DFT results

We ran r²SCAN+rVV10 on a free-standing (001) film of 8 cation layers cut from monoclinic (P21/c) HfO2 (with 2 × (O replaced by 2 F) on each face per 26 Å² cell) (remark: not checked against measurements) and found that its average bond length d of surface F atoms with 1 cation neighbor is 1.89 angstrom, its ⟨q_Bader⟩ for surface F coordinated by 1 cation is -0.66 e, its mean surface M–(μ_2-F) bond distance is 2.08 angstrom, its average Bader charge of 2-fold coordinated surface F is -0.73 e, its mean surface M–(μ_3-O) bond distance is 2.08 angstrom and its average Bader charge of 3-fold coordinated surface O is -1.30 e.
We ran r²SCAN+rVV10 on a free-standing (110) film of 8 cation layers cut from polar orthorhombic (Pca21) Hf0.5Zr0.5O2 (polar axis c, Hf and Zr in alternate planes, with 2 × (O replaced by 2 F) on each face per 37 Å² cell) (remark: not checked against measurements) and found that its average bond length d of surface F atoms with 1 cation neighbor is 1.89 angstrom, its ⟨q_Bader⟩ for surface F coordinated by 1 cation is -0.66 e, its mean surface M–(μ_2-F) bond distance is 2.15 angstrom, its average Bader charge of 2-fold coordinated surface F is -0.76 e, its mean surface M–(μ_3-F) bond distance is 2.26 angstrom and its average Bader charge of 3-fold coordinated surface F is -0.78 e.